Computed values

Compound, Case, Functional, Remark, C_Q(¹¹⁵In) [MHz], Electric field gradient asymmetry parameter
amorphous InGaZnO₄ with a low mass density of 5.53 g cm⁻³, "In atom (bonded to 5 O at 2.05 to 2.39 Å), non-defective cell, melt-quench realization 4", r²SCAN, "such values missed their lab check, which had only other elements; a learned potential made the glass", 226, 0.47